r2SCAN+rVV10 predicts that the ligand transfer F* + Ga(NMe2)3 → NMe2* + GaF(NMe2)2, which hands NMe2 to a top Ga atom (originally bonded to 5 F) on GaF3(01-12) slab at its fivefold-coordinated site (periodic surface cell, 2.01 nm² in area) (remark: not checked against measurements) has an initial-state adsorption energy E_ads (negative values indicate binding) of -3.64 eV and a ΔE from separated reactants to adsorbed products, prior to desorption of -2.97 eV.
harmonic transition-state theory on rev-vdW-DF2 predicts that the reaction CHNH2* → NH2* + CH* on Si/Ti-terminated Ti5Si3(0001) (remark: this method missed its lab check on barriers; the program warned about an electronic state) has a log10 k_fwd (s⁻¹) at 200 °C of 6.8, a log10 k_fwd (s⁻¹) at 300 °C of 8.1, a log10 k_fwd (s⁻¹) at 400 °C of 8.9 and a log10(k_rev/s⁻¹) at 300 °C, per site at unit coverages of -3.1.
HSE06 ΔSCF on r2SCAN+rVV10 geometries predicts that a surface Zr atom (bonded to 6 O, and to O of the adsorbate; 1.6 Å below the adsorbate-free surface's top heavy atom) beside intact adsorbed W(CO)6 on hydroxylated monoclinic ZrO2(-111) surface (4.5 bridging OH/nm²) (adsorbed at a surface density of 0.75 × 10¹⁴ per cm²) (remark: its lab check passed, but had no case like this; less sure for a transition metal in a compound) has a ΔBE(Zr 3d5/2) vs. the substrate peak of -0.21 eV.
optB86b-vdW predicts that a bilayer of GaSe-type Ga2SSe (S-Ga-Ga-Se from the bottom) on HfS2 in AbC AbbA stacking (site letters run upward, cations lowercase and anions uppercase, layers constrained to equal in-plane lattice constants) (remark: not checked against measurements) has a valence band edge referenced to the upper vacuum level of -5.975 eV and a conduction band edge with respect to the vacuum level above the slab of -5.021 eV.
optB86b-vdW predicts that a 6-layer stack of H-MoTe2 in AbA BcB AbA BcB AbA BcB stacking (sites lettered from the bottom, anions in capitals) (remark: not checked against measurements; sensitive to the choice of valence shells) has an areal binding energy per interlayer interface of 24.94 meV Å⁻².
LAK on r2SCAN geometries predicts that an O atom (neighbours Ga at 1.89 Å (which has 5 O), In at 2.12 Å (5 O), In at 2.34 Å (6 O), In at 2.42 Å (4 O); 2.52 Å from the defect) at an O vacancy (charge 0; the missing O was bonded to 2 In, 1 Ga and 1 Zn; nearest metals In at 1.9 Å, Ga at 2.2 Å, Zn at 2.4 Å, In at 2.8 Å and Ga at 3.5 Å) in amorphous In-Ga-Zn oxide (In:Ga:Zn = 2:3:1) (remark: such values missed their lab check; a learned potential made the glass; the sign means little, as η is near 1) has a ¹⁷O C_Q of -2.57 MHz and an electric field gradient asymmetry parameter of 1.
r²SCAN predicts that substitutional carbon (C_O) with additional hydrogen near the a-Al2O3/a-InGaZnO4 heterointerface (within non-crystalline InGaZnO4, 3.5 Å from interface no. 2) (remark: one site in one model; the glass itself may hold the carrier; the passivant doesn't stay bonded at the defect; includes a wider rearrangement of the stack; an unsure charge correction; the same calculation in HSE06 missed its lab check) has a +7/+5 CTL referenced to the VBM of amorphous InGaZnO4 of 1.50 eV.
r2SCAN+rVV10 gives an O atom (bonded to Mo) of intact adsorbed MoO2Cl2 on clean β-Ga2O3(010) surface (adsorbed at a surface density of 0.73 × 10¹⁴ per cm²) (remark: the surface is metastable, as it has a lower form; at best metastable, as a reacted form is lower) a bonded O–Mo distance of 1.67 Å and a z coordinate relative to the highest non-hydrogen atom of the slab without adsorbate of 3.0 Å.
RPBE//rev-vdW-DF2 gives the reaction Al(CH3CH(CH2)CH3)(iPr-amd)* → Al(iPr-amd)* + CH3CH(CH2)CH3* on Al-terminated NiAl(100) (iPr-amd: N,N'-diisopropylacetamidinate) an Ea from the adsorbed reactant of 1.50 eV.
transition-state theory on r2SCAN+rVV10 predicts that Mn_1 on Mo(211) (remark: this method missed its lab check on barriers; a lower route may have been missed; the slab's magnetism may be an artefact; the prefactor is assumed, and may be tenfold off) has an exchange rate per path with a surface atom at 25 °C of 1.4e-17 s⁻¹, an exchange rate per path with a surface atom at 100 °C of 1.1e-11 s⁻¹, an exchange rate per path with a surface atom at 250 °C of 5.5e-05 s⁻¹ and an exchange rate per path with a surface atom at 400 °C of 0.29 s⁻¹.
ωB97M-V/C-PCM//B3LYP-D4 gives Si-Si bond breaking in Si(OH)2-Si by HF/H3O⁺ in water, edge site, ten-atom Si cage with H termination, (100)-face cluster model (with 3 extra water molecules treated explicitly, 1 mol L⁻¹ preassembled etchant, via an associative pathway) (remark: this method missed its lab check; a lower path may exist) an activation free energy at 25 °C (largest rise from the reactants or any earlier minimum) of 103.0 kJ/mol and a base-10 logarithm of the per-bond Eyring rate in s⁻¹ at 25 °C and a pre-associated etchant concentration of 1 mol L⁻¹ of -5.2.
r²SCAN predicts that an H atom (neighbours In at 1.84 Å (which has 4 O), In at 2.31 Å (5 O); nearest O at 2.52 and 2.80 Å) at an O vacancy holding two H (charge 0; as two H on metals; the missing O was bonded to 2 In and 1 Ga; nearest metals In at 1.8 Å, In at 2.1 Å, Ga at 2.9 Å, In at 3.2 Å and In at 3.5 Å) in a-InGaZnO (In:Ga:Zn = 10:1:1) (remark: such values missed their lab check, which had only other elements; a learned potential made the glass) has a NQCC C_Q for ²H of 0.037 MHz and an electric field gradient asymmetry parameter of 0.42.
GGA-PBEsol gives (Mg, W) co-doped layered hexagonal AlN with 12.5% Mg and 4.17% W on the cation sites, layers held flat (fully relaxed Al40Mg6W2N48 supercell, one special quasi-random structure) (remark: the same calculation in HSE06 missed its lab check) a calculated band-gap energy (counting any defect levels) of 0.91 eV.
r²SCAN predicts that a Ga atom (bonded to 4 O; 3.27 Å from the defect) at an O vacancy holding one H (charge +1; as H on metal; the missing O was bonded to 1 Ga and 3 Zn; nearest metals Zn at 1.6 Å, Ga at 2.3 Å, Zn at 2.5 Å, Ga at 3.0 Å and Zn at 3.2 Å) in amorphous In-Ga-Zn oxide (In:Ga:Zn = 1:3:6) (remark: such values missed their lab check; a learned potential made the glass) has a ⁷¹Ga quadrupolar coupling constant C_Q of 10.1 MHz and an electric field gradient asymmetry parameter of 0.52.
r²SCAN predicts that a Zn atom (bonded to 4 O; 3.44 Å from the defect) at an O vacancy holding two H (charge 0; as two H on metals; the missing O was bonded to 2 Ga and 2 Zn; nearest metals Zn at 1.9 Å, Ga at 2.0 Å, Ga at 2.1 Å, Zn at 2.4 Å and Zn at 3.4 Å) in amorphous In-Ga-Zn oxide (In:Ga:Zn = 1:3:2) (remark: such values missed their lab check; a learned potential made the glass) has a ⁶⁷Zn NQCC (C_Q) of 27.2 MHz and an electric field gradient asymmetry parameter of 0.72.
r2SCAN on r2SCAN+rVV10 geometries gives a surface O atom (bonded to H and In, and to In of the adsorbate; accepting an H bond from O, donating an H bond to O; 0.9 Å above the adsorbate-free surface's top heavy atom) beside the adsorbed product of the step O-InMe2* + O3 → O-InMe(CH2-OOOH)* (earlier: InMe3 binds at O-H and loses Me as CH4) on hydroxylated (111)-oriented slab of bixbyite In2O3 with 3.4 bridged OH groups per nm² (adsorbed at a surface density of 0.56 × 10¹⁴ per cm²) (remark: the product may have lower forms) a net Bader charge of the oxygen atom in the ground state of -1.32 e and a net Bader charge of the core-ionized oxygen atom, core-hole charge included of -0.84 e.